crystal & symmetry & method & result \\
\hline
rhombohedral La$_{3}$O$_{3}$Se & R-3, no. 148 & r2SCAN & r2SCAN-calculated gap in the absence of spin-orbit effects 0.28 eV \\
Ba3CuSb2O9 & Cmc21 & r2SCAN & modulus of elasticity in shear 62.3 GPa; elastic modulus (E) 160 GPa; negative ratio of transverse to axial strain 0.28; ρ 6.79 g/cm³; bulk modulus (K) 120 GPa; elastic anisotropy (universal index) 0.38 \\
Ba2Cu2Cm2Ti2O11 & P4/mmm & r2SCAN & energy above the convex hull 13 meV/atom; cohesive energy of the solid 6.03 eV/atom; ρ 8.06 g/cm³; total magnetic moment 0.00 μB per formula unit; ΔE$_{f}$ with SOC -2.858 eV/atom \\
rhombohedral YZr$_{3}$Zn$_{4}$ & R-3m, no. 166 & r2SCAN & real part of the dielectric constant at a wavelength of 633 nm 3.0; imaginary part of the dielectric function at 633 nm 24 \\
La2CuAlS5 & Cmc21 & r2SCAN & conduction-band effective mass 0.82 m_0 \\
monoclinic Ag$_{2}$UO$_{2}$(SeO$_{3}$)$_{2}$ & P2$_{1}$/c, no. 14 & r2SCAN & silver 4d occupation number per atom 9.9; occupied Ag 4d band center relative to the valence band maximum -1.27 eV; uranium 6d occupation number per atom 1.7; occupied U 6d band center relative to the valence band maximum -4.28 eV; uranium 5f occupation number per atom 2.6; occupied U 5f band center relative to the valence band maximum -2.54 eV \\
GdBr3·6H2O & P2/c & r2SCAN+rVV10 & average Bader charge of Gd 2.26 e; average Bader charge of O -1.24 e; average Bader charge of H 0.61 e; average Bader charge of Br -0.71 e \\
KHg2Cl5 & Cmcm & r2SCAN+rVV10 & energy above the convex hull 94 meV/atom; cohesive energy of the solid 2.26 eV/atom; ρ 4.13 g/cm³; ΔE$_{f}$ with SOC -1.128 eV/atom \\
B11 ZrAg & P4/nmm, no. 129 & r2SCAN & volume-normalised absorption cross-section of a small spherical particle in water over 400–700 nm 12 μm²/μm³; volume-normalised absorption cross-section of a small spherical particle in water over 700–1350 nm 4.5 μm²/μm³ \\
orthorhombic Ti$_{2}$Nb$_{3}$Al$_{3}$ & Pmmm, no. 47 & r2SCAN & reflectivity at 450 nm 53 %; reflectivity at 550 nm 54 %; reflectivity at 633 nm 57 %; reflectivity at 650 nm 59 % \\
tetragonal NbFeNi$_{2}$ & I4/mmm, no. 139 & r2SCAN & average Bader charge of Nb 1.11 e; average Bader charge of Fe -0.01 e; average Bader charge of Ni -0.55 e \\
trigonal VMoGaC & P-3m1, no. 164 & r2SCAN & ρ × λ (worst axis) 41.3 ×10⁻¹⁶ Ω m² \\
orthorhombic MgNiIn$_{4}$ & Cmcm, no. 63 & r2SCAN & real part of the dielectric constant at a wavelength of 633 nm -19; imaginary part of the dielectric function at 633 nm 32 \\
triclinic C$_{8}$H$_{8}$O$_{2}$ & P-1, no. 2 & r2SCAN+rVV10 shifted to the HSE06 gap & long-wavelength refractive index 1.78; ε$_{∞}$ 3.15; RI at 589 nm 1.83; zero-frequency electronic birefringence Δn(0) 0.466; Δn(589 nm) 0.537; Abbe coefficient 19 \\
K3AsSe4 & Pnma & r2SCAN+rVV10 & main component V$_{zz}$ of the EFG tensor at As -2.66 ×10²¹ V/m²; EFG asymmetry parameter η at the As site 0.88; As quadrupolar coupling magnitude 20.0 MHz; highest As NQR frequency 11.2 MHz \\
cubic Sr$_{7}$Cu$_{44}$As$_{23}$ & Fm-3m, no. 225 & r2SCAN & volume-normalised absorption cross-section of a small spherical particle in water over 400–700 nm 12 μm²/μm³; volume-normalised absorption cross-section of a small spherical particle in water over 700–1350 nm 7.4 μm²/μm³ \\
orthorhombic CrCoP$_{2}$ & Pmc2$_{1}$, no. 26 & r2SCAN & modulus of elasticity in shear 121 GPa; elastic modulus (E) 290 GPa; negative ratio of transverse to axial strain 0.20; ρ 5.99 g/cm³; bulk modulus (K) 160 GPa; elastic anisotropy (universal index) 0.27 \\
iseite (Mn$_{2}$Mo$_{3}$O$_{8}$) & - & r2SCAN+U shifted to the HSE06 gap & ordinary-ray index of refraction at a wavelength of 589 nm 3.01; index of refraction for c-polarized light (589 nm) 2.42 \\
monoclinic C$_{10}$H$_{11}$MnO$_{3}$ & P2$_{1}$/m, no. 11 & r2SCAN+rVV10 & first-neighbor distance r(H–C) 1.08 Å; first-neighbor distance r(C–O) 1.15 Å; nearest-neighbour C–C distance 1.41 Å; first-neighbor distance r(Mn–C) 1.78 Å \\
triclinic C$_{26}$H$_{36}$MnN$_{2}$O$_{14}$ & P-1, no. 2 & r2SCAN+rVV10 shifted to the HSE06 gap & principal refractive index at 589 nm (11° from a) 1.48; principal refractive index at 589 nm (43° from b) 1.75; n (λ = 589 nm, E at 47° to c) 1.82 \\
hexagonal Ni$_{5}$CuSi$_{3}$ & P6$_{3}$/mcm, no. 193 & r2SCAN & ρ × λ (worst axis) 11.5 ×10⁻¹⁶ Ω m² \\
tetragonal FePt$_{6}$Ag & P4/mmm, no. 123 & r2SCAN & volume 15.1 Å3/atom \\
orthorhombic Tb$_{3}$Zn$_{11}$ & Immm, no. 71 & r2SCAN & width of the hyperbolic region 0.00 eV; mean interband ε″ (800–2500 nm) 40 \\
hexagonal YPd$_{3}$AuB & P6/mmm, no. 191 & r2SCAN & calculated fundamental gap including spin–orbit effects 0.00 eV \\